DFT results

PBEsol run on Al₄CN₂O (I4̄2m), at 6 gigapascals finished: min. optical phonon freq. at Γ (imag. as negative) = 300.4 cm-1, lattice thermal conductivity at room temperature, averaged over x, y and z = 115.1 W/(m·K), basal-plane (⊥ c) lattice thermal conductivity at room temperature = 116.4 W/(m·K), κph ∥ c at room temperature = 112.5 W/(m·K), average κL at room temperature (isotopically pure) = 115.3 W/(m·K)
MACE-MPA-0 (machine-learned potential) run on LiAl₂TaO₆ (Pnnm) finished: ΔEf = -2.9 eV atom⁻¹